Simulation summary

With PW91, we obtain for the (111) surface plane of cubic calcium chloride [#225] (d_slab = 15.3 Å) (remark: doubtful: it includes the strain energy of another functional's geometry) a surface energy of 0.1 J/m².